| Compound | Space group | Case | Method | True tensile stress (at 15% tensile strain) [GPa] | True tensile stress (at 17.5% tensile strain) [GPa] | True tensile stress (at 20% tensile strain) [GPa] | True tensile stress (at 22.5% tensile strain) [GPa] | True tensile stress (at 25% tensile strain) [GPa] |
|---|---|---|---|---|---|---|---|---|
| cubic AuAl2 | Fm-3m | CaF2-type, under uniaxial tensile stress along [110] | DFT (r2SCAN) | 15.9 | 16.1 | 16.0 | 15.8 | 15.5 |